{"compound": "α-cristobalite SiO₂(101) at a hydroxyl coverage of 4.9 nm⁻² (one OH per silanol Si)", "system": "reaction O-GaEt2* + N2O → O-GaEt(OEt)* + N2 (oxidant's insertion; following O-H* + GaEt3 → O-GaEt2* + C2H6; the grafted Ga is bonded to one O and one OH of the surface), in-plane supercell area of 1.63 nm²", "method": "transition-state theory on HSE06-D3(BJ)//r²SCAN+rVV10", "remark": "not checked against measurements", "common logarithm of the rate coefficient in s⁻¹ for reaction from the adsorbed state at T = 300 °C": -5.6, "common logarithm of the rate coefficient in s⁻¹ for reaction from the adsorbed state at T = 400 °C": -2.9}